Calculated properties

r2SCAN+rVV10 gives a loss peak (mostly the O-H stretch of weakly hydrogen-bonded OH bonded to Si; the lower in wavenumber of 2 such) in the infrared difference spectrum (after less before, reacting groups only, field normal to the surface, 20 cm-1 line width) of the step O-H* + Hf(MeCp)2Me(OMe) → O-Hf(MeCp)2(OMe)* + CH4 on SiO2(101) (α-cristobalite, 4.9 single silanols/nm²) (1.6 nm² cell) (remark: not checked against measurements; the product may have lower forms) an IR intensity loss per cell (equivalent single line of the same peak height) of 18 km/mol. r2SCAN+rVV10 gives a loss peak (mostly the C-O stretch of CO bonded to W; the lower in wavenumber of 2 such) in the infrared difference spectrum (after less before, reacting groups only, field normal to the surface, 20 cm-1 line width) of the step W(CO)5* → W(CO)4* + CO* (earlier: W(CO)6 dissociates at its bond to CO) on bare Ru(0001) (1.0 nm² cell) (remark: not checked against measurements; the product may have lower forms) an IR intensity loss per cell (equivalent single line of the same peak height) of 3.0 km/mol.